First-principles data

When a surface Hf atom (bonded to 6 O; 2.1 Å below the adsorbate-free surface's top heavy atom) beside reacted Ta(NtBu)(NEt2)3 (turned into C16H40N4Ta (with H from the slab, on O)) on hydroxylated (-111) face of monoclinic-phase HfO2 bearing 2.3 terminal and 2.3 bridging OH groups per square nanometer (coverage 0.57 per nm²) is calculated with r2SCAN ΔSCF on r2SCAN+rVV10 geometries (remark: its lab check passed, but had no case like this; other products may be lower; less sure, as electrons probably drifted into a level that the hole pulls down; less sure for a transition metal in a compound), the core-level Hf 4f7/2 binding-energy shift (relative to the substrate's own line) is 0.11 eV and the final-state (screening) part of the Hf 4f7/2 shift (relative to the substrate's own line) is -0.04 eV.
When Al on Si's site near the interface of pseudomorphic Si0.75Ge0.25 on Si(001) (2.1 Å into the Si0.75Ge0.25 from interface 1, at a site bonded to 4 Si) is calculated with HSE (remark: one site in one model; shallow levels aren't counted), the stable charge across the gap of Si0.75Ge0.25 is -1 e.
We ran HSE06-D3(BJ)//r2SCAN+rVV10 on the etch step *TiF + HF(g) → *TiF-F + H (on 1 O) (HF splitting its H-F bond) on F-terminated rutile TiO2(110) with terminal and bridging fluorine densities of 5.2 and 5.2 nm⁻², respectively (1.15 nm² cell) (remark: not checked against measurements; sensitive to the slab's thickness; the surface is metastable, as it has a lower form) and found that its activation barrier (from the adsorbed state) is 1.37 eV, its transition-state energy (relative to the separated reactants) is 1.13 eV, its reverse barrier is 0.25 eV and its overall barrier (largest rise from any state to a later one) is 1.37 eV.
When a Ga atom (bonded to 4 O; 3.84 Å from the defect) (the higher in shift of 2 such) at an O vacancy with one H 2.5 Å away (charge -1; as H on metal; the missing O was bonded to 2 Ga and 2 Zn; the metals nearest to the vacant site are Zn at 1.6 Å, Ga at 2.1 Å, Ga at 2.2 Å, Zn at 2.4 Å and Ga at 3.6 Å) in gallium zinc oxide (amorphous, 2 Ga per 1 Zn) is calculated with r²SCAN (remark: not checked against measurements; a learned potential made the glass; metals trap two of the electrons; without the cell's charged background, about 0.2 eV higher per unit of positive charge; with the core hole its sign may differ), the initial-state Ga 1s binding-energy shift (relative to its element's mean in the defect-free film) is -0.01 eV and the initial-state Ga 1s binding-energy shift (relative to the same atom without the defect) is -0.43 eV.
When Nb diffusion along the Σ7 (321)[-111] symmetric tilt grain boundary in bcc Mo is calculated with RPBE (remark: the same calculation in r2SCAN missed its lab check), the segregation energy from its most stable site in bulk Mo (negative if bound) is -0.24 eV.
We ran r2SCAN+rVV10 on rock salt GaN with Ca on 25% of the cation sites and Nb on 12.5% of the cation sites (stress-free, one quasi-random Ga30Ca12Nb6N48 cell) and found that its effective coordination number of N is 3.9 and its mean bond length of N is 2.068 Å.
When a recoil event initiated on the nitrogen sublattice of GaN (P6_3mc, #186) (wurtzite structure, bonded to 4 Ga, 192-atom cell at 0 K, kicked about 3° off the line of one of its bonds, towards that neighbour, 3° from pointing at a bonded neighbour, 71° from the c axis, on a line that passes 0.1 Å from the Ga atom 1.9 Å ahead) is calculated with r2SCAN molecular dynamics, the farthest excursion of the struck atom (after a recoil of 11.9 eV) is 1.60 Å, the farthest excursion of the struck atom (after a recoil of 14.3 eV) is 1.73 Å, the farthest excursion of the struck atom (after a recoil of 17.2 eV) is 1.89 Å, the farthest excursion of the struck atom (after a recoil of 20.6 eV) is 2.07 Å, the farthest excursion of the struck atom (after a recoil of 24.8 eV) is 2.34 Å and the farthest excursion of the struck atom (after a recoil of 27.1 eV) is 2.55 Å.
When an ordered monolayer of the phosphonic acid C4H11O3P (R-PO(OH)2 → RPO3H* + ½ H2, R = butyl) on uncoated TiC(100) substrate (3.06 molecules per nm², 2 per cell) is calculated with optB88-vdW on rev-vdW-DF2 geometries (remark: this kind of calculation missed its lab check; such changes were mostly too negative; noisy by about 0.05 eV), the change in work function on coating is -0.12 eV.
We ran PBEsol ΔSCF on r2SCAN+rVV10 geometries on a Hf atom (bonded to 3 N and 5 C, and to F of the surface) of intact adsorbed HfCp(NMe2)3 on Si(100)-(2×1), with one F on each dimer atom (coverage 0.85 per nm²) (remark: not checked against measurements; partly dissociated, with a bond stretched by over 18%; at best metastable, as a reacted form is lower; less sure for a transition metal in a compound) and found that its core-level Hf 4f7/2 binding-energy shift (relative to Hf bonded to 3 N and 5 C in gaseous HfCp(NMe2)3) is 1.43 eV.
We ran harmonic transition-state theory on optB88-vdW//rev-vdW-DF2 on MoBr4_ads + H_ads → MoBr3_ads + HBr_ads on Mo2N(001) (β phase, Mo/N-terminated) (remark: the same calculation in rev-vdW-DF2 missed its lab check on barriers; the program warned about an electronic state; close to its periodic image, so may depend on the cell's size; a much lower path may exist; the path's real top is probably higher; probably too high; only an estimate, as no saddle converged; a reactant or product has no intact minimum) and found that its log10 of the forward rate constant in s⁻¹ (200 °C, per site at unit coverages) is -16.6, its log10 of the forward rate constant in s⁻¹ (300 °C, per site at unit coverages) is -11.1 and its log10 of the forward rate constant in s⁻¹ (400 °C, per site at unit coverages) is -7.2.
We ran r2SCAN+rVV10 on the reaction BCl3(g) → BCl2* + Cl* (dissociative adsorption; BCl2 goes to the Ge atom and Cl to the Sn atom) at neighbouring atoms of two dimers in one row (bare Ge and bare Sn) on otherwise H-covered Ge(001) with a (2×1) reconstruction (2.56 nm² cell) (remark: not checked against measurements) and found that its reaction energy (from the separated reactants to the product) is -1.64 eV.
When BaTiO3 perovskite, 4 Ba replaced by K and 4 Ti replaced by Ta, 8 formula units (one quasi-random cell, stress-free) is calculated with r2SCAN+rVV10 (remark: not checked against measurements), the energy relative to 0.5 perovskite BaTiO3 + 0.5 perovskite KTaO3 is 69.2 meV per formula unit.
When gaseous Nb(tBu)Cl3 (name: (tert-butyl)trichloroniobium) is calculated with ωB97M-V//ωB97X-D3(BJ) (remark: not checked against measurements), the adiabatic electron affinity (the anion is rearranged) is 2.05 eV.
We ran r2SCAN-D4//ωB97X-D3(BJ) on electron-impact ion-pair formation from gas-phase TaCl4(NiPr2) giving TaCl3(NiPr2)⁺ and Cl⁻ (remark: not checked against measurements) and found that its thermochemical threshold energy at 0 K is 6.28 eV.
We ran r2SCAN ΔSCF on r2SCAN+rVV10 geometries on a C atom (in C2H6N; bonded to 3 H and N; C-N 1.44 Å) of reacted Zr(NMe2)4 (split into C6H18N3Zr (on O and Zr) and C2H6N (on Zr)) on clean m-ZrO2(-111) (coverage 0.75 per nm²) (remark: not checked against measurements; other products may be lower) and found that its core-level C 1s binding-energy shift (relative to C bonded to 3 H and N in gaseous Zr(NMe2)4, a mean over 8 such atoms) is -0.82 eV, its initial-state part of the C 1s shift (relative to C bonded to 3 H and N in gaseous Zr(NMe2)4, a mean over 8 such atoms) is 0.44 eV and its final-state (screening) part of the C 1s shift (relative to C bonded to 3 H and N in gaseous Zr(NMe2)4, a mean over 8 such atoms) is -1.26 eV.
We ran r²SCAN on interfacial Mo replacing Al in the CSL-matched interface of bcc Ta(110) with NiAl(110) (one solute atom per 0.70 nm², matched at 2:3 surface cells, rotated by 0°, Ta strained by 0.1% and 0.1%) (remark: not checked against measurements; an idealized interface, with no sites tried inside the Ta) and found that its segregation energy from a substitutional site in bulk NiAl (negative if bound) (most stable site) is -0.65 eV.
When a Ga atom (neighbours O at 1.81, 1.83, 1.88 and 2.07 Å; nearest metal Ga at 2.84 Å; 2.88 Å from the defect) at an O vacancy (charge +2; the missing O was bonded to 1 In and 2 Ga; nearest metals In at 2.3 Å, Ga at 2.5 Å, Ga at 2.9 Å, Ga at 3.1 Å and Ga at 3.3 Å) in indium gallium oxide (amorphous, 1 In per 5 Ga) is calculated with r²SCAN (remark: not checked against measurements; a learned potential made the glass; includes a lasting rearrangement of the glass; without the cell's charged background, about 0.2 eV higher per unit of positive charge; with the core hole its sign may differ), the initial-state Ga 1s binding-energy shift (relative to its element's mean in the defect-free film) is 0.92 eV and the initial-state Ga 1s binding-energy shift (relative to the same atom without the defect) is 0.41 eV.
We ran PBEsol ΔSCF on r2SCAN+rVV10 geometries on an O atom (in C2H5OSb; bonded to C and Sb) of the adsorbed product of the step O-H* + O-Sb(OEt)2* → (O)2Sb(OEt)* + EtOH (earlier: Sb(OEt)3 binds at O-H and loses OEt as EtOH) on amorphous SiO2 with a surface OH density of 4.1 nm⁻² (coverage 0.69 per nm²) (remark: not checked against measurements; one small patch, and a learned potential made the glass; the surface is metastable, as it has a lower form; the product may have lower forms; less sure, as electrons probably drifted into a level that the hole pulls down) and found that its core-level O 1s binding-energy shift (relative to O bonded to C and Sb in gaseous Sb(OEt)3) is 0.02 eV.
We ran PBE0-D3(BJ) on r2SCAN+rVV10 geometries on the reaction Si-F + H2S → Si-SH + HF of one molecule with one Si-F bond in Si36F8O68 model of FSG (SiOF) containing 7 atom % F (at one 1.58 Å bond picked as typical, with the attacked Si bonded to F at 1.58, O at 1.60, O at 1.60 and O at 1.62 Å, and the leaving F to 1 Si) (remark: the glass is a bond-switching model) and found that its theoretical gap of the cell at Γ (before the molecule comes) is 8.46 eV, its theoretical gap of the cell at Γ (with the molecule beside it, before it reacts) is 6.04 eV, its theoretical gap of the cell at Γ (at the transition state) is 7.66 eV and its theoretical gap of the cell at Γ (in the product) is 6.72 eV.
When a Zr atom (bonded to 7 O at 2.05 to 2.45 Å; 2.4 Å from the defect's centre; 4.2 Å into the orthorhombic Hf0.5Zr0.5O2 from the interface) at an O vacancy (charge +2; 3.0 Å into the orthorhombic Hf0.5Zr0.5O2 from the interface) in a stack of orthorhombic Hf0.5Zr0.5O2(100) on amorphous SiO2 is calculated with PBEsol ΔSCF on HSE06 geometries (remark: atoms' shifts narrowly missed their lab check; one small model of the interface; the alloy is an ordered stand-in), the core-level Zr 3d binding-energy shift (relative to the same atom without the defect) is 0.31 eV, the initial-state part of the Zr 3d shift (relative to the same atom without the defect) is 0.38 eV and the final-state (screening) part of the Zr 3d shift (relative to the same atom without the defect) is -0.07 eV.
When Pt(acac)2(ad) + O(ad) → Pt(CH3C(O)CHC(CH2)O)(acac)(ad) + OH(ad) on the (111) face of platinum (acac: acetylacetonate) is calculated with RPBE//rev-vdW-DF2 (remark: this method puts whole depositions too far uphill), the reaction energy (each species adsorbed separately) is -0.05 eV.
We ran PBEsol on r2SCAN geometries on dissolved Ta in Mo3Si (Pm-3n) (rich limits set by the pure elements or spontaneous vacancies, ignoring other compounds) (remark: not checked against measurements) and found that its equilibrium activation energy of diffusion as an interstitial, from its most stable site (Mo-rich) is 9.42 eV and its equilibrium activation energy of diffusion as an interstitial, from its most stable site (Si-rich) is 9.92 eV.
When a Fe-on-Hf substitution in HfSiO4 (I4_1/amd, #141) (net spin 7 μB at charge +1 and 6 μB at charge 0, in a metastable form at charge 0) is calculated with DD-r2SCAN (remark: from an extrapolated curve; such values missed their lab check), the relaxation energy (charge +1, from the geometry of charge 0) is 1.37 eV and the Huang Rhys factor (charge +1, from the geometry of charge 0) is 38.
We ran harmonic transition-state theory on RPBE//rev-vdW-DF2 on the carbon-depositing step CH3C* → CH3* + C* on the (100) face of iridium and found that its log10 of the forward rate constant in s⁻¹ (200 °C) is -2.9, its log10 of the forward rate constant in s⁻¹ (300 °C) is -0.2, its log10 of the forward rate constant in s⁻¹ (400 °C) is 1.8 and its log10 of the backward rate constant in s⁻¹ (300 °C, per site at unit coverages) is 4.2.
When a Hf-on-B substitution in c-BAs (charge -1, Hf relaxed off the site, like an interstitial beside a vacancy) is calculated with r²SCAN (remark: rough, as its electronic state depends on the k-points), the displacement of Hf from the lattice site is 1.98 Å.
When As on N's site in Al7BN8 (Cm) (an ordered alloy, on the 2a site with 1 B + 3 Al neighbours at a mean 1.83 Å, with the pure elements as reservoirs) is calculated with HSE (remark: not checked against measurements), the formation energy with Fermi level in mid gap is 5.11 eV, the most stable charge with Fermi level in mid gap is 0.00 e, the formation energy with Fermi level at valence band top (charge +2) is 2.34 eV and the formation energy with Fermi level at valence band top (charge 0) is 5.11 eV.
We ran ωB97M-V/SMD//B3LYP-D4 with 12 explicit outer waters on the aqueous species Co(C10H12N2O8)(OH)³⁻ (octahedral, quartet, ligand bound by 2 amine N and 3 carboxyl O; ligand, in any protonation state: ethylenediaminetetraacetate) and found that its total intrinsic atomic orbital charge on the outer waters is -0.97 e.
When N on O's site next to Si on Y's site in cubic Y2O3 (Ia-3) (charge +4, C1 symmetry, local vibrational mode: the 6th highest of 6, shared by the defect's N and Si) is calculated with r²SCAN (remark: its lab check passed, but had no case like this), the harmonic wavenumber is 667 cm-1, the harmonic wavenumber (³⁰Si in place of ²⁸Si at the defect's Si) is 663 cm-1, the harmonic wavenumber (¹⁵N in place of ¹⁴N at the defect's N) is 658 cm-1 and the harmonic wavenumber (¹⁸O in place of ¹⁶O at an O 1.48 Å from the defect's N) is 660 cm-1.
We ran RPBE on Rh-site Ta at the [1-10] symmetric tilt Σ3 (111) grain boundary in CsCl-type RhAl (one solute atom per 0.61 nm²) (remark: not checked against measurements; the fracture surfaces are metastable) and found that its Rice-Wang change in the work of separation per solute atom (negative if embrittling) (solute left where the cleavage finds it) is 0.68 eV.
We ran rev-vdW-DF2 on solid Mn(C6H5O)(CO)3 (C6H5O has SMILES [O-]C=C1C=CC=C1) (molecular crystal, space group P21/c, 4 formula units per primitive cell) and found that its mean Mn-C bond length is 2.008 Å, its shortest intermolecular O-H contact is 2.35 Å, its shortest intermolecular O-C contact is 3.08 Å, its shortest intermolecular C-H contact is 2.92 Å and its shortest intermolecular Mn-O contact is 4.07 Å.
When a Be-on-Ga substitution paired with a Zr-on-Ga substitution in β-Ga2O3 (charge 0, at a 4-fold site of Ga and a 6-fold site of Ga, C1 symmetry, atom: the defect's Be, with 4 O as neighbours) is calculated with PBEsol at r2SCAN's lattice, the single-atom (Einstein) wavenumber (stiffest axis, with all other atoms held) is 689 cm-1.
When the first transition state in the aqueous cleavage of the Si-O bond of Si(CH3)(OH)2-OSiH3 (a cluster model of a low-k organosilicate) by H2O2 (keeping its O-O bond) (3 further explicit waters, etchant at 1 mol/L, associative path; at this point: Si-O forms and 2 H transfers) is calculated with ωB97M-V/SMD//B3LYP-D4, the Si-O Wiberg bond order (bond to the leaving group) is 0.57, the intrinsic atomic orbital charge on the central Si is 1.76 e, the intrinsic atomic orbital charge on the leaving O is -1.04 e and the Si-O Wiberg bond order (forming bond) is 0.41.